Simulation summary

We ran ωB97M-V/SMD//B3LYP-D4 on the second intermediate in the aqueous cleavage of the Si-O bond of Si(CH3)F2-OSiH3 (a cluster model of a low-k organosilicate) by HF2⁻ (3 further explicit waters, etchant at 1 mol/L, associative path; at this point: adduct) and found that its Wiberg bond index of the Si–O bond to the leaving group is 0.41, its partial charge on the central Si from IAO population analysis is 1.93 e and its IAO partial charge of the leaving oxygen atom is -0.91 e. We ran ωB97M-V/SMD//B3LYP-D4 on the first transition state in the aqueous cleavage of the Si-O bond of SiF-O at a corner of the cube Si8O12, whose other corners bear H (a cluster model of SiO2) by F⁻ (3 further explicit waters, etchant at 1 mol/L, associative path; at this point: Si-F forms) and found that its Wiberg bond index of the Si–O bond to the leaving group is 0.71, its partial charge on the central Si from IAO population analysis is 1.98 e, its IAO partial charge of the leaving oxygen atom is -1.00 e and its bond order (Wiberg) of the nascent Si–F bond is 0.18. When the fourth transition state in the aqueous cleavage of the Si-O bond of Si(NH2)2(OH)-OSiH3 (a cluster model of silicon oxynitride) by F⁻ with NH4⁺ (3 further explicit waters, etchant at 1 mol/L, its parts already together, associative path; at this point: Si-O breaks) is calculated with ωB97M-V/SMD//B3LYP-D4, the Wiberg bond index of the Si–O bond to the leaving group is 0.12, the partial charge on the central Si from IAO population analysis is 1.87 e and the IAO partial charge of the leaving oxygen atom is -1.09 e. We ran ωB97M-V/SMD//B3LYP-D4 on the TS3 structure on the aqueous-phase pathway for Si–O scission of Si(OH)₂F-OSiH₃ (a molecular model of SiO₂) by the HF₂⁻ anion (6 further explicit waters, etchant at 1 mol/L, associative path; at this point: Si-O breaks) and found that its Wiberg bond index of the Si–O bond to the leaving group is 0.23, its partial charge on the central Si from IAO population analysis is 1.98 e and its IAO partial charge of the leaving oxygen atom is -0.88 e. We ran ωB97M-V/SMD//B3LYP-D4 on the second intermediate in the aqueous cleavage of the Si-O bond of Si(OSiH3)F2-OSiH3 (a cluster model of SiO2) by acid hydrolysis with H3O⁺ (2 further explicit waters, etchant at 1 mol/L, associative path; at this point: adduct) and found that its Wiberg bond index of the Si–O bond to the leaving group is 0.72, its partial charge on the central Si from IAO population analysis is 2.01 e and its IAO partial charge of the leaving oxygen atom is -1.02 e. When the first transition state in the aqueous cleavage of the Si-O bond of Si(C2H5)(CH3)2-OSiH3 (a cluster model of a silylated oxide or low-k film) by HF2⁻ (3 further explicit waters, etchant at 1 mol/L, associative path; at this point: Si-F forms) is calculated with ωB97M-V/SMD//B3LYP-D4, the Wiberg bond index of the Si–O bond to the leaving group is 0.51, the partial charge on the central Si from IAO population analysis is 1.52 e, the IAO partial charge of the leaving oxygen atom is -0.97 e and the bond order (Wiberg) of the nascent Si–F bond is 0.20. We ran ωB97M-V/SMD//B3LYP-D4 on the second intermediate formed when the Si–O bond of the SiO₂ cluster model Si(OSiH₃)(OH)₂–OSiH₃ is cleaved by acid hydrolysis with H₃O⁺ in water (4 further explicit waters, etchant at 1 mol/L, associative path; at this point: adduct) and found that its Wiberg bond index of the Si–O bond to the leaving group is 0.68, its partial charge on the central Si from IAO population analysis is 1.88 e and its IAO partial charge of the leaving oxygen atom is -1.02 e. When the fifth transition state in the aqueous cleavage of the Si-O bond of SiF3-OSn(OH)3 (a cluster model of a silicate of Sn) by H3PO4 (3 further explicit waters, etchant at 1 mol/L, associative path; at this point: Si-O breaks) is calculated with ωB97M-V/SMD//B3LYP-D4, the Wiberg bond index of the Si–O bond to the leaving group is 0.17, the partial charge on the central Si from IAO population analysis is 1.98 e and the IAO partial charge of the leaving oxygen atom is -0.83 e. When the second transition state in the aqueous cleavage of the Si-O bond of Si(OH)3-OH by water (helped by H2PO4⁻) (3 further explicit waters, etchant at 1 mol/L, associative path; at this point: H transfer) is calculated with ωB97M-V/SMD//B3LYP-D4, the Wiberg bond index of the Si–O bond to the leaving group is 0.51, the partial charge on the central Si from IAO population analysis is 1.87 e and the IAO partial charge of the leaving oxygen atom is -0.83 e. When the second transition state in the aqueous cleavage of the Si-O bond of Si-OH at a corner of the cage Si4O6, whose other corners bear H (a cluster model of SiO2) by acid hydrolysis with H3O⁺ (3 further explicit waters, etchant at 1 mol/L, associative path; at this point: H transfer) is calculated with ωB97M-V/SMD//B3LYP-D4, the Wiberg bond index of the Si–O bond to the leaving group is 0.62, the partial charge on the central Si from IAO population analysis is 1.89 e and the IAO partial charge of the leaving oxygen atom is -0.73 e. We ran ωB97M-V/SMD//B3LYP-D4 on the third transition state in the aqueous cleavage of the Si-O bond of SiF3-OSn(OH)3 (a cluster model of a silicate of Sn) by water (helped by H3PO4) (3 further explicit waters, etchant at 1 mol/L, associative path; at this point: H transfer) and found that its Wiberg bond index of the Si–O bond to the leaving group is 0.65, its partial charge on the central Si from IAO population analysis is 2.00 e and its IAO partial charge of the leaving oxygen atom is -0.91 e.